Simulation summary

Crystal & Space group & Case & Theory & Theoretical band gap [eV] \\
\hline
Ta2W & Cmcm, #63 & (110)-oriented surface, 9.4-Å-thick slab & HISS & 0.00 \\
ZrTaNi4 & F-43m, #216 & - & PBEsol+DMFT & 0.00 \\
HfTiCr6C4N4 & P-1, #2 & - & HSEsol & 0.00 \\
Zr12C6As2PSe3 & P-62m & - & r2SCAN+SOC & 0.00 \\